Simulation summary

AuGaTe2 (I-42d, tetragonal); r2SCAN+rVV10; net spin moment 0.00 μ_B/atom
CsLa12Zn6Ge5AsO13 (P2/m, monoclinic); DFT (r2SCAN); elongation of the equilibrium crystal habit 1.02; flatness of the equilibrium crystal habit 2.48; surface area fraction of the dominant form on the equilibrium crystal shape 57 %; weighted surface energy of the Wulff shape 0.56 J m-2; nanoparticle formation energy (size 5 nm) -2.263 eV per atom; equilibrium crystal shape (ECS) sphericity Ψ 0.76
NaNi18CuIn41 (P1); DFT (r2SCAN); net spin moment 0.00 μ_B/atom
FeAl (P4/mmm, tetragonal); DFT (r2SCAN); formation energy from the elements -0.20 eV per atom; vs observed: FeAl (B2, Pm-3m): formation enthalpy -50 kJ/mol
NiAlO2 (R-3m, rhombohedral); DFT (LDA); net spin moment 0.00 μ_B/atom
CoGa3 (P42/mnm, tetragonal); DFT (r2SCAN); bulk modulus B0 114 GPa
BaPdTe2 (Cmcm, orthorhombic); DFT (r2SCAN); average volume per atom 34.5 Å3/atom
Zr3Al3C5 (P63/mmc, hexagonal); DFT (r2SCAN); average volume per atom 12.2 Å3/atom
CuAg5 (P4/mmm); DFT (r2SCAN); computed band gap 0.00 eV
Ni3Ga2Al (P-3m1), (10-10) surface, no spin; DFT (r2SCAN); surface energy per unit area 1.63 J m-2
BaNd2CuO5 (P4/mbm, tetragonal), (101) face; DFT (r2SCAN) (remark: 4f levels left out); ionisation energy 3.57 eV
Sr3CdO4 (I-43m, cubic); DFT (r2SCAN); computed band gap 2.82 eV
Tl2Ba5Mn5(SO4)12 (P1, triclinic), (11-1) face; r2SCAN+U (remark: may be polar); surface energy per unit area 0.45 J m-2
CsMgBi (P4/nmm, tetragonal); r2SCAN+rVV10; net spin moment 0.00 μ_B/atom
AgScZrTiTe6 (P1, triclinic), (001) face; the study of adsorption in HSE06 (starting from r2SCAN's structures); HSE06 ΔE_ads(H) 1.03 eV; HSE06 adsorption energy of CO -0.51 eV; atomic hydrogen adsorption energy minus CO adsorption energy with the HSE06 hybrid functional 1.54 eV
HgIn4Ge4Si5As6 (Pmn21); DFT (r2SCAN); average volume per atom 24.8 Å3/atom